PBEsol+DMFT at 600 K, paramagnetic run on rhombohedral La4MgMo2O12 (R-3), double counting: following, bands: pbesol, kelvin: 600 finished: DMFT band gap in the paramagnetic phase = 0.0 eV, largest persistent on-site moment along one axis in the paramagnetic DMFT solution = 0.84 μB, largest unscreened (instantaneous) local moment along one axis within DMFT = 1.63 μB
PBEsol+DMFT at 600 K, paramagnetic run on monoclinic Ca2Mn3O8 (C2/m), double counting: following, bands: pbesol, kelvin: 600 finished: DMFT band gap in the paramagnetic phase = 2.24 eV, largest persistent on-site moment along one axis in the paramagnetic DMFT solution = 2.97 μB, largest unscreened (instantaneous) local moment along one axis within DMFT = 3.16 μB
PBEsol+DMFT at 600 K, paramagnetic run on monoclinic MgMnF5 (C2/c), double counting: following, bands: pbesol, kelvin: 600 finished: DMFT band gap in the paramagnetic phase = 2.86 eV, largest persistent on-site moment along one axis in the paramagnetic DMFT solution = 3.91 μB, largest unscreened (instantaneous) local moment along one axis within DMFT = 3.96 μB
PBEsol+DMFT at 600 K, paramagnetic run on tetragonal MgFeGaO4 (P4122), double counting: following, bands: pbesol, kelvin: 600 finished: DMFT band gap in the paramagnetic phase = 3.9 eV, largest persistent on-site moment along one axis in the paramagnetic DMFT solution = 4.72 μB, largest unscreened (instantaneous) local moment along one axis within DMFT = 4.74 μB